Calculated properties

crystal & symmetry & method & calculated Eg (direct) [eV] & bandgap calculated with spin–orbit coupling (SOC) [eV] \\
\hline
(NH4)2Mo4O13 & P-1 & DFT-HSE06 & 4.65 & 4.59 \\